Crystal  Symmetry  Theory  Direct absorption onset at α = 1 μm⁻¹ [eV]  Computed onset energy in excess of the band gap E$_g$ [eV]  Direct absorption onset at α = 10 μm⁻¹ [eV]  α$_{dir}$(589 nm) [per μm]  Ideal solar cell efficiency for a 0.5 μm thick absorber with direct absorption only [%]
Cs2Mn(SO4)F3  P21/c  r2SCAN+U shifted to the HSE06 gap  3.77  0.12  4.51  0.00  0.1